Q: What does HSE06 + transition-state theory with a kT/h prefactor give for a Si dangling bond bonded to two O atoms and one Si atom near the interface between SiO2 and Si(001) in model 2 (0.9 Å into the amorphous SiO2 from interface 1, total charge -1, reaction: Si-H + H in a bond of the channel → bare Si + H2) (remark: one path at one site in one model; the bonds that change differ from those named; an end point may not be fully relaxed; more than one step, with one saddle converged; this method missed its lab check)?
A: The log10 of the forward rate constant (s⁻¹) from the ZPE-corrected barrier at 125 °C is -1.0 and the log10 of the forward rate constant (s⁻¹) from the ZPE-corrected barrier at 400 °C is 4.9.

Q: What does r2SCAN + transition-state theory with a kT/h prefactor give for host O atom near the interface of a-HfO2 on a-In3GaZn2O8 (6.4 Å into the amorphous In3GaZn2O8 from interface 1, total charge +1, reaction: O-H → H on another O, sought towards the channel's middle) (remark: one path at one site in one model; may include a change elsewhere in the stack; not checked against measurements)?
A: The log10 of the forward rate constant (s⁻¹) from the ZPE-corrected barrier at 125 °C is 10.7 and the log10 of the forward rate constant (s⁻¹) from the ZPE-corrected barrier at 400 °C is 11.8.

Task: estimate the r2SCAN+rVV10 + transition-state theory with a kT/h prefactor result for a Si dangling bond back-bonded to two Si atoms and one O atom near the interface of the HfO2/nitrided SiO2/Si(001) stack (0.4 Å into the Si from interface 4, the lower (001) face of Si against SiO2, total charge 0, reaction: Si• + H2 → Si-H + H) (remark: one path at one site in one model; the released atom ends up bonded, not free; more than one step, with one saddle converged; the same calculation in HSE06 missed its lab check).
Answer: log10 of the forward rate constant (s⁻¹) from the ZPE-corrected barrier at 125 °C 2.1 and log10 of the forward rate constant (s⁻¹) from the ZPE-corrected barrier at 400 °C 6.8

Q: What does HISS + transition-state theory with a kT/h prefactor give for oxygen vacancy near the a-Al2O3/a-InGaZn4O7 interface (6.7 Å into the amorphous InGaZn4O7 from interface 2, total charge +1, reaction: H in the O vacancy → the vacancy + H on a nearby anion) (remark: one path at one site in one model; not checked against measurements)?
A: The log10 of the forward rate constant (s⁻¹) from the ZPE-corrected barrier at 125 °C is -8.5 and the log10 of the forward rate constant (s⁻¹) from the ZPE-corrected barrier at 400 °C is 0.5.

Q: What does RPBE + transition-state theory with a kT/h prefactor give for vacant O site near the boundary between non-crystalline SiO2 and non-crystalline InGaZnO4 (model 2) (1.8 Å into the amorphous SiO2 from interface 1, total charge 0, reaction: Si-Si + HF → Si-F + H-Si) (remark: one path at one site in one model; may include a change elsewhere in the stack; the reactants have a lower arrangement; not checked against measurements)?
A: The log10 of the forward rate constant (s⁻¹) from the ZPE-corrected barrier at 125 °C is 0.0 and the log10 of the forward rate constant (s⁻¹) from the ZPE-corrected barrier at 400 °C is 5.5.

Task: estimate the HISS + transition-state theory with a kT/h prefactor result for a near-interface dangling-bond defect on a C atom bonded to three Si atoms, in SiO2 on the polar (0001)/(000-1) surfaces of 4H-SiC (0.8 Å into the 4H-SiC from interface 2, the C face, (000-1), of 4H-SiC against SiO2, total charge -1, reaction: C-H + H in a bond of the channel → bare C + H2) (remark: one path at one site in one model; the bonds that change differ from those named; an end point may not be fully relaxed; more than one step, with one saddle converged; the reactants have a lower arrangement; the same calculation in HSE06 missed its lab check).
Answer: log10 of the forward rate constant (s⁻¹) from the ZPE-corrected barrier at 125 °C 3.8 and log10 of the forward rate constant (s⁻¹) from the ZPE-corrected barrier at 400 °C 7.8

Task: estimate the HISS + transition-state theory with a kT/h prefactor result for oxygen vacancy near the a-Al2O3/a-InGa3Zn2O8 interface (4.9 Å into the amorphous InGa3Zn2O8 from interface 1, total charge +2, reaction: H in the O vacancy + H on a nearby anion → the vacancy + H2) (remark: one path at one site in one model; not checked against measurements).
Answer: log10 of the forward rate constant (s⁻¹) from the ZPE-corrected barrier at 125 °C -2.0 and log10 of the forward rate constant (s⁻¹) from the ZPE-corrected barrier at 400 °C 4.3

Q: What does HSE06 + transition-state theory with a kT/h prefactor give for a •N≡Al2Ga center near the Si3N4 interface with polar Al0.25Ga0.75N surfaces (0.8 Å into the Al0.25Ga0.75N from interface 2, the N face, (000-1), of Al0.25Ga0.75N against Si3N4, total charge 0, reaction: N-H + H′2 → N-H′ + HH′) (remark: one path at one site in one model; an end point may not be fully relaxed; more than one step, with one saddle converged; not checked against measurements)?
A: The log10 of the forward rate constant (s⁻¹) from the ZPE-corrected barrier at 125 °C is 3.1 and the log10 of the forward rate constant (s⁻¹) from the ZPE-corrected barrier at 400 °C is 7.3.

Task: estimate the HISS + transition-state theory with a kT/h prefactor result for oxygen vacancy near the a-HfO2/a-In2O3 interface (0.6 Å into the amorphous In2O3 from interface 1, total charge 0, reaction: the O vacancy + H2 → 2 H on its cations) (remark: one path at one site in one model; not checked against measurements).
Answer: log10 of the forward rate constant (s⁻¹) from the ZPE-corrected barrier at 125 °C -0.7, log10 of the forward rate constant (s⁻¹) from the ZPE-corrected barrier at 400 °C 5.1, log10 of the backward rate constant in s⁻¹, including ZPE correction, at 125 °C -3.3 and log10 of the backward rate constant in s⁻¹, including ZPE correction, at 400 °C 3.6

Task: estimate the HISS + transition-state theory with a kT/h prefactor result for Si dangling bond back-bonded to two N and one O near the Si2N2O/Si(001) interface (3.4 Å into the amorphous Si2N2O from interface 2, total charge 0, reaction: Si• + H2 → Si-H + H) (remark: one path at one site in one model; the released atom ends up bonded, not free; an end point may not be fully relaxed; not checked against measurements).
Answer: log10 of the forward rate constant (s⁻¹) from the ZPE-corrected barrier at 125 °C 4.4 and log10 of the forward rate constant (s⁻¹) from the ZPE-corrected barrier at 400 °C 8.1

Task: estimate the r2SCAN + transition-state theory with a kT/h prefactor result for a Si dangling bond (three Si back-bonds) near the interface of SiO2 on Si0.75Ge0.25(001) coherently strained to Si (0.8 Å into the Si0.75Ge0.25 from interface 2, total charge 0, reaction: Si-H + H2O → Si-OH + H2) (remark: one path at one site in one model; not checked against measurements).
Answer: log10 of the forward rate constant (s⁻¹) from the ZPE-corrected barrier at 125 °C -0.7, log10 of the forward rate constant (s⁻¹) from the ZPE-corrected barrier at 400 °C 5.1, log10 of the backward rate constant in s⁻¹, including ZPE correction, at 125 °C -4.6 and log10 of the backward rate constant in s⁻¹, including ZPE correction, at 400 °C 2.8

Q: What does RPBE + transition-state theory with a kT/h prefactor give for Si dangling-bond defect backed by Ge, O and Si, one each, near the interface of HfO2/SiO2 on Si0.75Ge0.25(001) strained to Si (0.6 Å into the Si0.75Ge0.25 from interface 1, the upper (001) face of Si0.75Ge0.25 against SiO2, total charge 0, reaction: Si-H → H in one of that atom's back bonds) (remark: one path at one site in one model; the same calculation in HSE06 missed its lab check)?
A: The log10 of the forward rate constant (s⁻¹) from the ZPE-corrected barrier at 125 °C is -11.8 and the log10 of the forward rate constant (s⁻¹) from the ZPE-corrected barrier at 400 °C is -1.5.

Q: What does r2SCAN + transition-state theory with a kT/h prefactor give for an O vacancy near the interface of amorphous HfO2 on amorphous InGaZn4O7 (1.8 Å into the amorphous HfO2 from interface 2, total charge +2, reaction: H in the O vacancy + H on a nearby anion → the vacancy + H2) (remark: one path at one site in one model; not checked against measurements)?
A: The log10 of the forward rate constant (s⁻¹) from the ZPE-corrected barrier at 125 °C is 1.8 and the log10 of the forward rate constant (s⁻¹) from the ZPE-corrected barrier at 400 °C is 6.6.

Task: estimate the RPBE + transition-state theory with a kT/h prefactor result for an Ga3≡N• dangling bond near the Al2SiO5/GaN(0001) interface (1.1 Å into the GaN from interface 2, the N face, (000-1), of GaN against Al2SiO5, total charge 0, reaction: among the atoms of N• + H2, a step that breaks N-H and forms N-H) (remark: one path at one site in one model; a more direct path may be much lower; not checked against measurements).
Answer: log10 of the forward rate constant (s⁻¹) from the ZPE-corrected barrier at 125 °C 5.5, log10 of the forward rate constant (s⁻¹) from the ZPE-corrected barrier at 400 °C 8.8, log10 of the backward rate constant in s⁻¹, including ZPE correction, at 125 °C 5.5 and log10 of the backward rate constant in s⁻¹, including ZPE correction, at 400 °C 8.8

Q: What does HISS + transition-state theory with a kT/h prefactor give for a dangling bond on an In atom bonded to two P and one O, close to the interface of In-terminated InP(001) with HfO2 (0.9 Å into the InP from interface 2, the lower cation-terminated (001) face of InP against HfO2, total charge +1, reaction: In-H + H in a bond of the channel → bare In + H2) (remark: one path at one site in one model; the bonds that change differ from those named; the reactants have a lower arrangement; not checked against measurements)?
A: The log10 of the forward rate constant (s⁻¹) from the ZPE-corrected barrier at 125 °C is 6.8 and the log10 of the forward rate constant (s⁻¹) from the ZPE-corrected barrier at 400 °C is 9.5.

Q: What does RPBE + transition-state theory with a kT/h prefactor give for a Si dangling bond (backed by three Si, a model of the Pb1 centre) near the interface of Si4O5N2 on Si(001) (1.0 Å into the Si from interface 2, total charge 0, reaction: Si-H + H2O → Si-OH + H2) (remark: one path at one site in one model; the bonds that change differ from those named; not checked against measurements)?
A: The log10 of the forward rate constant (s⁻¹) from the ZPE-corrected barrier at 125 °C is -10.9 and the log10 of the forward rate constant (s⁻¹) from the ZPE-corrected barrier at 400 °C is -1.0.

Task: estimate the r2SCAN + transition-state theory with a kT/h prefactor result for host O atom near the interface of a-Al2O3 on a-In3GaZn2O8 (2.0 Å into the amorphous Al2O3 from interface 1, total charge +1, reaction: O-H → H on another O, sought towards the channel's middle) (remark: one path at one site in one model; not checked against measurements).
Answer: log10 of the forward rate constant (s⁻¹) from the ZPE-corrected barrier at 125 °C -7.9, log10 of the forward rate constant (s⁻¹) from the ZPE-corrected barrier at 400 °C 0.8, log10 of the backward rate constant in s⁻¹, including ZPE correction, at 125 °C 1.7 and log10 of the backward rate constant in s⁻¹, including ZPE correction, at 400 °C 6.5

Task: estimate the HISS + transition-state theory with a kT/h prefactor result for near-interface O vacancy in HfO2/Si(001) (0.3 Å into the amorphous HfO2 from interface 1, the upper (001) face of Si against HfO2, total charge +1, reaction: H in the O vacancy → the vacancy + H on a nearby anion) (remark: one path at one site in one model; not checked against measurements).
Answer: log10 of the forward rate constant (s⁻¹) from the ZPE-corrected barrier at 125 °C -15.1, log10 of the forward rate constant (s⁻¹) from the ZPE-corrected barrier at 400 °C -3.4, log10 of the backward rate constant in s⁻¹, including ZPE correction, at 125 °C -15.1 and log10 of the backward rate constant in s⁻¹, including ZPE correction, at 400 °C -3.4

Task: estimate the HISS + transition-state theory with a kT/h prefactor result for a regular O atom near the interface of amorphous HfO2 on amorphous InGa3Zn2O8 (2.6 Å into the amorphous InGa3Zn2O8 from interface 2, total charge +1, reaction: O-H → H on another O, sought towards the channel's middle) (remark: one path at one site in one model; not checked against measurements).
Answer: log10 of the forward rate constant (s⁻¹) from the ZPE-corrected barrier at 125 °C 6.6 and log10 of the forward rate constant (s⁻¹) from the ZPE-corrected barrier at 400 °C 9.4

Q: What does HSE06 + transition-state theory with a kT/h prefactor give for oxygen vacancy near the a-La2O3/a-HfO2 interface (0.5 Å into the amorphous La2O3 from interface 1, total charge +1, reaction: H in the O vacancy → the vacancy + H on a nearby anion) (remark: one path at one site in one model; not checked against measurements)?
A: The log10 of the forward rate constant (s⁻¹) from the ZPE-corrected barrier at 125 °C is -26.3, the log10 of the forward rate constant (s⁻¹) from the ZPE-corrected barrier at 400 °C is -10.0, the log10 of the backward rate constant in s⁻¹, including ZPE correction, at 125 °C is 8.4 and the log10 of the backward rate constant in s⁻¹, including ZPE correction, at 400 °C is 10.5.

Q: What does RPBE + transition-state theory with a kT/h prefactor give for a threefold-coordinated Ge atom with one dangling bond and three O neighbours, near the interface between GeO2 and Ge(111) (5.9 Å into the amorphous GeO2 from interface 2, total charge 0, reaction: Ge• + H2 → Ge-H + H) (remark: one path at one site in one model; not checked against measurements)?
A: The log10 of the forward rate constant (s⁻¹) from the ZPE-corrected barrier at 125 °C is -4.0 and the log10 of the forward rate constant (s⁻¹) from the ZPE-corrected barrier at 400 °C is 3.1.

Q: What does HISS + transition-state theory with a kT/h prefactor give for germanium dangling bond with two Ge neighbors and one O neighbor, near the interface between Ge(001) and Al2O3 (0.3 Å into the Ge from interface 2, the lower (001) face of Ge against Al2O3, total charge 0, reaction: Ge-H → bare Ge + H in a nearby bond) (remark: one path at one site in one model; not checked against measurements)?
A: The log10 of the forward rate constant (s⁻¹) from the ZPE-corrected barrier at 125 °C is -14.2, the log10 of the forward rate constant (s⁻¹) from the ZPE-corrected barrier at 400 °C is -2.9, the log10 of the backward rate constant in s⁻¹, including ZPE correction, at 125 °C is 7.5 and the log10 of the backward rate constant in s⁻¹, including ZPE correction, at 400 °C is 10.0.

Task: estimate the RPBE + transition-state theory with a kT/h prefactor result for a regular arsenic-arsenic bond near the interface of Al2O3 with the arsenic-terminated (001) face of GaAs (1.0 Å into the GaAs from interface 1, the upper As-terminated (001) face of GaAs against Al2O3, total charge 0, reaction: As-As + H2 → As-H + H-As) (remark: one path at one site in one model; not checked against measurements).
Answer: log10 of the forward rate constant (s⁻¹) from the ZPE-corrected barrier at 125 °C -3.3, log10 of the forward rate constant (s⁻¹) from the ZPE-corrected barrier at 400 °C 3.6, log10 of the backward rate constant in s⁻¹, including ZPE correction, at 125 °C 3.3 and log10 of the backward rate constant in s⁻¹, including ZPE correction, at 400 °C 7.5

Task: estimate the r2SCAN + transition-state theory with a kT/h prefactor result for a •N=Si2 center near the interface of Si3N4 on Si(001) (1.6 Å into the amorphous Si3N4 from interface 2, total charge 0, reaction: N• + H2 → N-H + H) (remark: one path at one site in one model; the bonds that change differ from those named; the released atom ends up bonded, not free; a carrier stays in the bands, so the reacting atoms have another charge; not checked against measurements).
Answer: log10 of the forward rate constant (s⁻¹) from the ZPE-corrected barrier at 125 °C 10.9, log10 of the forward rate constant (s⁻¹) from the ZPE-corrected barrier at 400 °C 11.9, log10 of the backward rate constant in s⁻¹, including ZPE correction, at 125 °C 7.6 and log10 of the backward rate constant in s⁻¹, including ZPE correction, at 400 °C 10.0